When Ta on Si's site in 4H-SiC (P63mc) (on the quasi-cubic site of Si, net spin 0 μB at charge +1 and 1 μB at charge 0) is calculated with HISS (remark: from an extrapolated curve; such barriers missed their lab check, and real ones can be far lower), the classical capture barrier from the configuration-coordinate curves (electron capture at charge +1) is 0.22 eV.
When interstitial Tc in diamond cubic elemental silicon (Fd$\bar{3}$m, #227) (net magnetization 0 μB (q = +1), 1 μB (q = 0)) is calculated with r²SCAN (remark: such barriers missed their lab check, and real ones can be far lower), the classical capture barrier from the configuration-coordinate curves (hole capture at charge 0) is 2.10 eV and the Marcus capture barrier (hole capture at charge 0) is 2.04 eV.
When interstitial Ir in sapphire (aluminium oxide) (net magnetization 1 μB (q = +2), 0 μB (q = +1)) is calculated with DD-r2SCAN (remark: such barriers missed their lab check, and real ones can be far lower), the classical capture barrier from the configuration-coordinate curves (electron capture at charge +2) is 1.66 eV, the Marcus capture barrier (electron capture at charge +2) is 0.69 eV and the Marcus capture barrier (hole capture at charge +1) is 1.67 eV.
We ran HSE on interstitial Au in monoclinic hafnium dioxide (net magnetization 1 μB (q = 0), 0 μB (q = -1)) (remark: one charge is never the lowest (negative U); one vibration describes it poorly; such barriers missed their lab check, and real ones can be far lower) and found that its classical capture barrier from the configuration-coordinate curves (electron capture at charge 0) is 0.55 eV and its Marcus capture barrier (electron capture at charge 0) is 0.10 eV.